Calculated properties

- 4H-silicon carbide, molybdenum interstitial, spin state with total moment 3 μB for defect charge +3 and 2 μB for defect charge +2: r2SCAN meta-GGA (remark: the spin is unsure; such energies were too low in their lab check) vertical emission energy for recombination of a conduction band electron with the defect in charge state +3 2.23 eV, vertical photoionization energy for hole emission from charge state +3 0.37 eV
- hydroxylated α-Al2O3(0001), with 15.3 bridging OH per nm², Br atom (bonded to Al; accepting an H bond from O; one of 3 alike) of intact adsorbed AlBr3, coverage 0.73 per nm²: PBEsol ΔSCF on r2SCAN+rVV10 geometries (remark: not checked against measurements) ΔE_B(Br 3d5/2) relative to Al-bonded Br in AlBr3 gas -4.11 eV
- CCHCHC/W(110): optB88-vdW//rev-vdW-DF2 (remark: the same calculation in rev-vdW-DF2 missed its lab check) reaction energy of formation from gaseous CH4 and gaseous H2 2.72 eV
- baddeleyite-type hafnium oxide, pair made of substitutional aluminum on the hafnium site and an oxygen vacancy defect, q = +2, S = 1/2, 3-fold coordinated O site with a mean Hf–O distance of 2.08 Å, approximate C1 symmetry: r2SCAN on HSE06 geometries total spin-up minus spin-down population of the Al atoms -0.01 electrons, total spin-up minus spin-down population of the Hf atoms -0.01 electrons, total spin-up minus spin-down population of the O atoms 1.02 electrons
- α-cristobalite SiO2(101) surface with 2.4 OSi(CH3)3 and 2.4 OH groups per nm², Al atom (bonded to 3 C, and to O of the surface) of intact adsorbed AlEt3, areal coverage of 0.61 per square nanometer: PBEsol ΔSCF on r2SCAN+rVV10 geometries (remark: its lab check passed, but had no case like this; one of several forms of this termination; its calibration, in a metal, may not carry over) Al 2p3/2 BE (vs. E_vac of the adsorbate-free surface, one-point calibration to experiment) 76.81 eV
- reaction of HCl with SiF3–OSi(OH)3 (model compound for SiO2) that cleaves the Si–O linkage in aqueous solution, extra explicit H2O: 3, etchant: 1 mol/L, preassociated, mechanism: associative: ωB97M-V/SMD//B3LYP-D4 (remark: this method missed its lab check) electronic complexation energy (reactant complex minus separated reactants) -46.6 kJ/mol, electronic energy of the first transition state relative to the separated reactants (Si-Cl forms and Si-O forms) 5.5 kJ/mol, electronic energy ΔE of the first intermediate (an adduct) with the separated reactants as zero -19.7 kJ/mol, electronic energy of the second saddle point (H transfer) relative to the separated-reactant asymptote -15.1 kJ/mol, INT2 (adduct) electronic energy relative to infinitely separated reactants -16.5 kJ/mol, electronic energy of TS3 (Si-O bond cleavage) relative to the separated reactants 3.9 kJ/mol
- amorphous phase of In-Ga-Zn-O with 1:3:6 cation stoichiometry, O atom (bonded to 1 Ga and 2 Zn; 3.95 Å from the defect) at an O vacancy (charge +2; the missing O was bonded to 4 Zn; nearest metals Zn at 2.2 Å, Zn at 2.3 Å, Zn at 2.5 Å, Zn at 2.6 Å and Zn at 2.7 Å): r2SCAN meta-GGA (remark: not checked against measurements; a learned potential made the glass; without the cell's charged background, about 0.2 eV higher per unit of positive charge; with the core hole its sign may differ) O 1s XPS binding energy shift (initial-state approximation) referenced to the mean of all O sites in the defect-free film -0.03 eV, initial-state ΔBE(O 1s) vs. the same atom without the defect 0.09 eV
- vacant N site near the interface of Si3N4 on both polar faces of Al0.25Ga0.75N, 5.3 Å from the N-face Al0.25Ga0.75N (000-1) interface (interface 2) into the amorphous Si3N4, bonded to 3 Si: r2SCAN meta-GGA (remark: one site in one model; one charge is only metastable; includes a wider rearrangement of the stack; a lower state of another sort isn't counted; the same calculation in HSE06 missed its lab check) thermodynamic charge-state transition energy (+1/0) from the valence band top of Al0.25Ga0.75N 3.78 eV
- MoSi2 (molybdenum disilicide) (space group I4/mmm), substitutional zinc on the molybdenum site: r2SCAN meta-GGA defect relaxation volume (225-site supercell) 3.3 Å³, separation between the defect atom and its nearest Si neighbour 2.67 angstrom, Q_Bader(Zn), defect atom 0.32 e
- 5-layer stack of MoS2 in AbA BcB CbC BcB CaC stacking, stacking written from the bottom layer up, anion sites capitalized: rev-vdW-DF2 with spin-orbit coupling (remark: not checked against measurements) V_2 − V_1 (mean electrostatic potential at each layer's atoms, layers numbered from the bottom) -53.0 mV, V_3 − V_2 (mean electrostatic potential at each layer's atoms, layers numbered from the bottom) -1.5 mV, V_4 − V_3 (mean electrostatic potential at each layer's atoms, layers numbered from the bottom) 0.2 mV, V_5 − V_4 (mean electrostatic potential at each layer's atoms, layers numbered from the bottom) -69.8 mV
- pristine RuAl (110) facet, surface Ru atom (bonded to H, 6 Al and 4 Ru; level with the adsorbate-free surface's top heavy atom) beside reacted RuCp2 (split into C10H9Ru (on Al and Ru) and H (on Ru)), areal coverage of 1.00 per square nanometer: r2SCAN ΔSCF on r2SCAN+rVV10 geometries (remark: its lab check passed, but had no case like this; its calibration, in a metal, may not carry over; other products may be lower) Ru 3d5/2 core-level binding energy relative to E_F (calibrated against one experimental peak) 278.59 eV
- c-[C(CC)CCC(CH)CHCH]* + O* → c-[C(C)CCC(CC)CHCH]* + OH* on Ru(10-15): harmonic transition-state theory on rev-vdW-DF2 (remark: this method missed its lab check on barriers) 200 °C forward rate constant per site at unit coverages, log10(k/s⁻¹) -4.2, 300 °C forward rate constant per site at unit coverages, log10(k/s⁻¹) -1.1, 400 °C forward rate constant per site at unit coverages, log10(k/s⁻¹) 1.1, log10 of the site-normalized backward rate constant in s⁻¹ at unit coverages, 300 °C 3.3